CuGaTeS (I212121), temperature: 600, bands: hse06, carriers: holes, doping: 19 | strained cells' stresses (r2SCAN+rVV10) | longitudinal elastic constant supplied to AMSET 111 GPa